First-principles data

amorphous SiO2 with 4.1 OH per nm², reaction Mo(CO)6 → Mo(CO)5* + CO at a full inhibitor layer of pivalic acid (bound by tBuCOOH + OH* → C5H9O2* + H2O; 2.8 per nm²), 1.45 nm² cell, gas at 10 Pa by transition-state theory on HSE06-D3(BJ)//r2SCAN+rVV10 (remark: not checked against measurements; one patch of a glass that a learned potential made; the slab has a lower form; with estimated vibrations) -> log10 of the net rate per site in s⁻¹, ignoring competing reactions (150 °C) -19.5, log10 of the net rate per site in s⁻¹, ignoring competing reactions (250 °C) -15.8, log10 of the net rate per site in s⁻¹, ignoring competing reactions (350 °C) -13.3
P21/c monoclinic ZrO2 with 3.12% La and 3.12% Ga cation-site substitution and 1.56% compensating O-site vacancies, stress-free, Zr30LaGaO63 SQS supercell, one configuration by r2SCAN+rVV10 -> monoclinic angle 98.7 degrees, volume per cation site 35.21 Å³
CHCCHCHC_ads on copper (111) by rev-vdW-DF2 (remark: this method missed its lab check) -> formation energy (against CH4(g) and H2(g)) 8.01 eV
underdense amorphous InGaZnO4 of density 5.53 g/cm³, Ga atom (bonded to 4 O; 3.84 Å from the defect) at an O vacancy holding one H (charge +1; as H on metal; the missing O was bonded to 2 In and 1 Ga; nearest metals In at 2.1 Å, In at 2.2 Å, Ga at 2.9 Å, Zn at 3.8 Å and Zn at 4.1 Å) by HSE06 on r2SCAN geometries (remark: such values missed their lab check; a learned potential made the glass) -> quadrupole coupling C_Q of ⁷¹Ga -24.8 MHz
gallium monoarsenide, P replacing As (PAs), charge-neutral by HSE06 (partly with r2SCAN force constants) + T-matrix and Boltzmann transport (remark: the same calculation in r2SCAN missed its lab check) -> lattice thermal conductivity at 300 K (1e17 defects/cm³) 46.2 W/(m K), lattice thermal conductivity at 300 K (1e18 defects/cm³) 46.1 W/(m K), lattice thermal conductivity at 300 K (1e19 defects/cm³) 45.4 W/(m K), lattice thermal conductivity at 300 K (1e20 defects/cm³) 40.5 W/(m K), lattice thermal conductivity at 300 K (1e21 defects/cm³) 25.0 W/(m K)
amorphous HfO2 with 6.7×10¹⁴ OH/cm², reaction O-H* + Ru(cymene)(chd) → O-Ru(cymene)(chd·H)* (Ru(cymene)(chd) = (1,3-cyclohexadiene)(p-cymene)ruthenium), surface cell area 1.19 nm², p = 10 Pa by transition-state theory on r2SCAN+rVV10 (remark: this method missed its lab check on sticking probabilities; a lower path may exist; one patch of a glass that a learned potential made; the product can fall back, so it assumes a further step that takes 1 s) -> log10 of the net rate per site in s⁻¹, ignoring competing reactions (150 °C) -6.2, log10 of the net rate per site in s⁻¹, ignoring competing reactions (250 °C) -6.9, log10 of the net rate per site in s⁻¹, ignoring competing reactions (350 °C) -8.4, log10 of the net rate per site in s⁻¹, ignoring competing reactions (450 °C) -9.5
silicon (100)-(2×1) with a single hydrogen on each dimer atom, etch step (*Si)2(*SiH)GeH + HCl(g) → (*Si)(*SiH)GeHCl + *SiH (HCl breaking the Ge-Si back bond; Ge in place of the reacting Si atom), surface area of 1.18 nm² per cell by r2SCAN+rVV10 -> zero-point correction to the reaction energy (from the separated reactants to the product) 0.06 eV
cyclo[CH(O)CHCH2CHCHCH]* + * → cyclo[CCH(O)CHCHCHCH2]* + H* over Rh(211) by RPBE//rev-vdW-DF2 (remark: not checked against measurements) -> reaction energy (each species adsorbed separately) 0.27 eV
pair of neutral Sc and Au atoms in vacuum, state: lowest found, energy reference: free atoms by scalar-relativistic LDA (remark: not checked against measurements) -> interaction energy (2.2 Å apart) -3.324 eV
germanium (100) surface in the 2×1 reconstruction with one hydrogen atom at each end of every dimer, etch step (*Ge)2(*GeH)GeF + HCl(g) → (*Ge)(*GeH)GeClF + *GeH (HCl breaking the Ge-Ge back bond), simulation cell of 1.28 nm² by r2SCAN+rVV10 -> Ge-Cl distance at the transition state (a bond that the reaction forms) 2.92 Å, Ge-H distance at the transition state (a bond that the reaction forms) 1.73 Å, Cl-H distance at the transition state (a bond that the reaction breaks) 1.94 Å, Ge-Ge distance at the transition state (a bond that the reaction breaks) 2.91 Å, lower bound on the transition state's imaginary frequency 363 cm-1
wurtzite-type GaN with boron substituted on 4.17% of the cation sites, zero stress, single Ga46B2N48 SQS, lowest-energy unconstrained switching path found, 48 f.u. reversed by HSE06 on r2SCAN+rVV10 geometries -> computed band gap (at the transition state) 3.21 eV
LaRuSi2 (space group P21/m), r2SCAN structure, axes b < a < c by HSE06 + Boltzmann transport with a constant relaxation time (remark: the same calculation in r2SCAN missed its lab check on Hall coefficients for a constant mean free path; a component's sign depends on the scattering that is assumed) -> ordinary weak-field Hall coefficient at 295 K (negative if electron-like) (averaged over directions) 1.55 ×10⁻¹⁰ m³/C
the Σ3 (10-10) twin boundary in corundum Al2O3 by HSE (remark: not checked against measurements) -> work of separation 4.25 J/m²
zinc-blende Ge0.5Si0.5 (space group No. 216), Pb replacing Ge (PbGe), ordered model, charge q = 0 by HSE06 (partly with r2SCAN force constants) + T-matrix and Boltzmann transport (remark: the same calculation in r2SCAN missed its lab check; the real, disordered material conducts heat much less well) -> threshold defect concentration (lowering the lattice thermal conductivity at 300 K by 10%) 9e+17 cm⁻³, threshold defect concentration (lowering the lattice thermal conductivity at 300 K by 50%) 3.3e+19 cm⁻³
a Ga dangling bond (backed by three N) near the interface of SiO2 on the polar faces of GaN, 0.7 Å into the GaN from interface 1, the Ga face, (0001), of GaN against SiO2, total charge +1, reaction: Ga-H + H on an anion → bare Ga + H2 by HSE (remark: one path at one site in one model; not checked against measurements) -> energy of the initial state relative to the neutral dangling bond alone, H2 in the gas and a hole at the valence edge of GaN -2.98 eV, energy of the transition state relative to the neutral dangling bond alone, H2 in the gas and a hole at the valence edge of GaN -2.56 eV, energy of the final state relative to the neutral dangling bond alone, H2 in the gas and a hole at the valence edge of GaN -2.72 eV
Er-doped m-Hf0.5Zr0.5O2 (P21/c), 6.25 cat% Er, with 1.56% compensating O vacancies, stress-free, Hf15Zr15Er2O63 SQS supercell, one configuration by DFT-LDA (remark: not checked against measurements) -> energy relative to the polar Pca21 phase -33.7 meV per formula unit
threefold-coordinated Ge atom with one dangling bond and three Ge neighbours, near the interface between GeO2 and Ge(001), 1.5 Å into the Ge from interface 2, total charge +1, reaction: Ge-H + H on an anion → bare Ge + H2 by r2SCAN + transition-state theory with a kT/h prefactor (remark: one path at one site in one model; the reactants have a lower arrangement; not checked against measurements) -> log10 of the zero-point-corrected forward rate per second (at 125 °C) 3.5, log10 of the zero-point-corrected forward rate per second (at 400 °C) 7.6
Al(iPr-amd)(C2H5) adsorbed on Al/Ni-terminated NiAl(110), iPr-amd: N,N'-diisopropylacetamidinate by rev-vdW-DF2 -> net Bader charge on the adsorbate 0.40 e, work function change on adsorption (one adsorbate per 1.64 nm²) -1.03 eV, highest harmonic wavenumber of the adsorbate 3043 cm-1
c-diindium trioxide by r2SCAN + Boltzmann transport (3- and 4-phonon and isotope scattering) (remark: not checked against measurements) -> lattice thermal conductivity at 300 K (free paths limited by boundaries to 20 nm) 3.82 W/(m K), lattice thermal conductivity at 300 K (free paths limited by boundaries to 100 nm) 6.44 W/(m K), lattice thermal conductivity at 300 K (free paths limited by boundaries to 1000 nm) 10.8 W/(m K)
wurtzite-type AlN with ytterbium substituted on 4.17% of the cation sites, stress-free, Al46Yb2N48 SQS supercell, one configuration by HSE -> static permittivity perpendicular to c (at fixed strain) 7.96, static permittivity along c (at fixed strain) 9.51
bare Mo(110), bis(cyclopentadienyl)dihydridomolybdenum adsorbed on a full inhibitor layer of acetylacetone (enol) (bound by Hacac → C5H7O2* + ½ H2; 3.3 per nm²), less one molecule per cell,, 1.54 nm² cell by transition-state theory on optB88-vdW//r2SCAN+rVV10 (remark: not checked against measurements; with estimated vibrations) -> Arrhenius activation energy of molecular desorption (250 °C) 0.82 eV, log10 of the rate constant of molecular desorption in s⁻¹ (150 °C) 7.3, log10 of the rate constant of molecular desorption in s⁻¹ (250 °C) 9.2, log10 of the rate constant of molecular desorption in s⁻¹ (350 °C) 10.4
single N-for-O substitution in an amorphous oxide with cation composition In:Ga:Zn = 3:1:2, nearest neighbors of the original O atom: Ga (1.88 Å), Zn (1.98 Å), In (2.11 Å), In (2.27 Å) by HSE06 (relaxed in HSE06) (remark: a learned potential made the glass; not checked against measurements, and a related check on crystals missed; one site in one model; may include the glass's own relaxation; a lower form of another sort isn't counted) -> effective correlation energy U -0.96 eV
gas-phase dissociative electron attachment e⁻ + SiH2(OMe) → SiH2 + OCH3⁻ by B2GP-PLYP-D3(BJ)//ωB97X-D3(BJ) (remark: not checked against measurements) -> thermochemical threshold energy at 0 K 2.30 eV
hydrogen-occupied oxygen vacancy (one H) in a-In-Ga-Zn-O, metal atomic ratio In:Ga:Zn = 1:2:1, H bound to a pair of Zn atoms at distances of 1.60 and 1.73 Å, q = -1, no O closer to H than the one at 2.74 Å by r²SCAN (remark: a learned potential made the glass; this method's wavenumbers just missed their lab check) -> highest harmonic wavenumber of H 1630 cm-1, Bader charge of H -0.42 e
N_Si defect in a free-standing MoSi2N4 monolayer by rev-vdW-DF2 (remark: such values missed their lab check) -> transition level above valence band (+1/0) -0.78 eV, transition level below conduction band (+1/0) 2.55 eV, transition level relative to the vacuum level (+1/0) -6.36 eV, transition level above valence band (0/-1) 0.79 eV, transition level below conduction band (0/-1) 0.97 eV, transition level relative to the vacuum level (0/-1) -4.79 eV
sp²-bonded a-BN, reaction B-N + HF → B-F + H-N of one molecule with one B-N bond, one scissile bond of 1.46 Å selected for a low-lying transition state, with 3 N around the target B and 3 B around the leaving N, whose other bonds are at 95° and 139° to it by PBE0-D3(BJ) on r2SCAN+rVV10 geometries (remark: the same calculation in r2SCAN+rVV10 missed its lab check on reaction energies; the glass is a bond-switching model; other bonds change too) -> reaction energy (from the free gas and the empty glass, negative if favourable) -2.27 eV
the gas-phase ligand exchange AlH(CH3)2 + Zn(C2H5)2 → AlH(C2H5)(CH3) + Zn(C2H5)(CH3) by PW6B95-D3(BJ)//ωB97X-D3(BJ) (remark: not checked against measurements; the saddle lies below the separated products; part of the path wasn't followed, so the barrier may be higher) -> transition-state enthalpy at 298 K (relative to the separated reactants, singlet path) -47.3 kJ/mol
CO2 on O-terminated TiN(111), with a full O layer occupying the next N layer's sites, molecular adsorption, coverage 1.08 nm⁻² by rev-vdW-DF2 (remark: not checked against measurements; an idealized termination) -> adsorption energy (negative if bound) -0.16 eV
adsorbate-free TiN(100) paired with non-crystalline SiO2 bearing 4.1 OH per square nanometre, initial uptake of dicarbonyl(cyclopentadienyl)cobalt with no inhibitor, precursor supplied at 10 Pa by transition-state theory on optB88-vdW//r2SCAN+rVV10 (no better than guessing on published processes) (remark: r2SCAN+rVV10 missed its lab check on sticking probabilities; first steps on ideal surfaces, not a film's selectivity; one patch of a glass that a learned potential made; the slab has a lower form; this approach missed its lab check on selectivity; uptake on SiO2 may be too low; uptake on TiN(100) may be too high) -> log10 of the uptake rate on TiN(100) over that on SiO2 (150 °C) 14.1, log10 of the uptake rate on TiN(100) over that on SiO2 (250 °C) 12.3
bare W(100), one impact of a neutral 25 eV He atom, incident along the normal, on a line that passes 1.36 Å from W at the top and 1.23 Å from W 1.5 Å below the top, slab at 0 K, depths below the host's highest atom, negative above it by r2SCAN molecular dynamics (remark: the slab is thin for this impact; one trajectory, not a mean) -> depth of the projectile (at 0.4 fs) -3.22 Å, depth of the projectile (at 2.2 fs) -2.57 Å, depth of the projectile (at 4.1 fs) -1.92 Å, depth of the projectile (at 6 fs) -1.27 Å, depth of the projectile (at 8 fs) -0.62 Å, depth of the projectile (at 10 fs) 0.01 Å
non-crystalline HfSiO4, one Kr atom by r2SCAN on r2SCAN+rVV10 geometries (remark: not checked against measurements; a learned potential made the glass; in some cells the top is approximate, as no saddle converged) -> barrier to permeation (highest point of the easiest path through the glass, relative to the free gas, median over 5 cells) 3.03 eV, barrier to diffusion (highest point of the easiest path through the glass, relative to the lowest site, median over 5 cells) 2.49 eV
gas-phase reaction SbCl3(SMe2) → SbCl3 + Me2S by PBE0-D3(BJ) (remark: not checked against measurements) -> bond dissociation enthalpy at 298 K 44.3 kJ/mol, reaction entropy at 298 K and 1 bar 144 J/(mol K)